Simulation summary

[HSE12] Eu₂CN₂Cl₂ (space group C2/m, monoclinic), (010) slab, 10.3 Å film: magnetization M = 2.00 Bohr magnetons per atom
[N12] manganese gallate (MnGa₂O₄) (space group C2/m, monoclinic), (110) slab, 5.7 Å film (remark: not the ground state): magnetization M = 0.71 Bohr magnetons per atom